| Formula | System | Method | Remark | one third of the trace of the isotropic elastic dipole tensor, Tr(P)/3, in the 0 charge state (positive if the defect expands the lattice) [eV] |
|---|---|---|---|---|
| diamond cubic Si | Co<sub>i</sub>, at the global minimum of its migration energy profile | DD-r2SCAN | a rival form or path lies close; the same calculation in r2SCAN missed its lab check | -0.2 |